Calculated properties

When a film of lanthanum monoselenide (100) on scandium trialuminide (100) is calculated with r2SCAN+rVV10, the work of separation is 1.32 J/m², the shortest distance across is 3.13 Å and the contact potential is -2.15 eV. We ran r2SCAN+rVV10 with HSE06 band edges on the Ti3InN (111)/tungsten diselenide (0001) contact (remark: this method failed a lab check: a barrier's change between two metals on one substrate) and found that its electron barrier is 0.500 eV and its hole barrier is 0.915 eV. When a film of zinc gallium selenide (100) on AlInN2 (100) [wurtzite (11-20)] is calculated with r2SCAN+rVV10, the work of separation is 0.479 J/m², the shortest distance across is 2.50 Å and the interface dipole is -0.464 eV. When a film of titanium disilicide (010) [Fddd] on BeO2H2 (001), coincidence cell 3 is calculated with r2SCAN+rVV10 (remark: this method failed a lab check: work of separation), the work of separation is 0.943 J/m². We ran r2SCAN+rVV10 with HSE06 band edges on the platinum (111)/lead telluride (100) contact (remark: this method failed a lab check: a barrier's change between two metals on one substrate) and found that its hole barrier is 0.661 eV. When the MnTi/amorphous alumina interface is calculated with r2SCAN with HSE06 band edges (remark: a learned potential made the glass; doubtful), the hole barrier is 4.75 eV. When a film of titanium disilicide (010) [Cmcm] on zirconium (10-10) is calculated with r2SCAN+rVV10, the work of separation is 4.42 J/m², the shortest distance across is 2.67 Å and the contact potential is 1.45 eV. When Cr(110) on LiYF4(112) (scheelite structure) is calculated with r2SCAN+rVV10 (remark: this method failed a lab check: a work of adhesion's change between two substrates), the work of separation is 0.870 J/m², the work of adhesion (at most twice the metal's surface energy) is 0.869 J/m² and the contact angle is 136 degrees.